We ran r2SCAN+U on MoO(OH) (I4/m, no. 87) and found that its theoretical density is 4.49 g/cm³ and its decomposition energy (negative if stable) is 85 meV per atom.

We ran r2SCAN+rVV10 on SrCu2SiSe4 (P3121) and found that its G-modulus is 28 GPa and its Young's modulus E is 73 GPa.

When the (10-14) surface of NdCuO3 (R-3c) is calculated with DFT-r2SCAN, the vacuum work function is 5.9 eV.

We ran DFT-r2SCAN on the (110) surface plane of BIT (Bi4Ti3O12) (I-43d, no. 220) and found that its IP is 6.7 eV.